DFT results

Task: estimate the r²SCAN result for Ba3RhAs3 in P21/m (no spin).
Answer: ΔEf -0.99 eV/atom

Task: estimate the r2SCAN+rVV10 result for tungsten triselenide in #143.
Answer: ΔEf -0.41 eV/atom